HSE06 gives substitutional F on the O site (F_O) in Bi2 O4 Sr1 (No. 12) (4i site at (0.33, 0, 0.58)) (remark: further charges may be stable) a (+/−) CTL above the VBM of 3.18 eV and a (+/−) CTL below the CBM of 0.60 eV.

HSE06 gives a Ga–S defect pair (Ga_Si–S_O) in α-quartz silicon(IV) oxide (No. 154) an E_bind (energy released on pairing) for EF = Ev + Eg/2 of 0.72 eV, an E_bind (energy released on pairing) for n-type limit, EF = Ec of 0.72 eV and an E_bind (energy released on pairing) for neutral pair from neutral constituents of 2.20 eV.

r2SCAN predicts that a neutral vacant Ce site (Va_Ce) in Ce1 Hf3 O8 (No. 2) (μ_Ce at the Ce-rich limit) has a defect formation enthalpy ΔHf of 14.52 eV.

r2SCAN gives a pair made of a substitutional Au dopant and interstitial vanadium in diamond cubic elemental silicon a (2+/+) CTL above the VBM of -0.13 eV, a (+/0) CTL above the VBM of 0.13 eV and a (0/−) CTL above the VBM of 0.58 eV.

HSE06 gives F on O's site in CaAl2SiO6 (Cc) (site 4a at 0.37 0.22 0.08) a (+/−) CTL above the VBM of 5.50 eV and a (+/−) CTL below the CBM of 1.14 eV.

r²SCAN+rVV10 predicts that a random mixed crystal of WₓZr₁₋ₓS₂ (x = 0.75) (No. 160) has an E_form of -1.01 eV/atom.

r2SCAN predicts that the (0001) surface of CeCo3B2 (P6/mmm) (ending in half a plane of CeB2 over 3 Co) has an out-of-plane displacement of outer cerium atoms (positive away from the slab centre) of 0.24 Å and an out-of-plane displacement of outer boron atoms (positive away from the slab centre) of -0.36 Å.

r2SCAN gives the (100) B2 iron rhodium surface (terminated by Fe over Rh and, on the other side, terminated by Rh over Fe) a mean E_surf of 2.50 J m⁻² and a mean surface stress (fxx + fyy)/2 (tension positive) of 1.5 N/m.

r²SCAN with HSE06 band edges predicts that a vacant Sc site (Va_Sc) in half-Heusler ScPdSb (under the most favorable growth conditions for the defect) (remark: further charges may be stable) has an energy of defect formation with the Fermi level at the gap centre of 0.48 eV.

r²SCAN+rVV10 predicts that the (011) surface of Ba3Al2P4 (Pnma) (ending in Ba over AlP) has a specific surface energy of 0.85 J m⁻².

HSE06 gives a Mg–Mg defect pair (Mg_Si–Mg_Si) in 4H-carborundum (No. 186) (remark: Mg_Si–Mg_Si can rearrange into a lower defect; another spin is within 0.1 eV) a μ_spin(q = +1) of 5 μB, a μ_spin(q = 0) of 2 μB, a μ_spin(q = -1) of 3 μB and a μ_spin(q = -2) of 2 μB.

r²SCAN with HSE06 band edges gives O vacancy in La2SiO5 (C2/c) (site 4e at 0 0.25 0.25) (remark: further charges may be stable) a (2+/+) CTL above the VBM of 3.60 eV, a (2+/+) CTL below the CBM of 1.97 eV, a (+/0) CTL above the VBM of 3.63 eV and a (+/0) CTL below the CBM of 1.94 eV.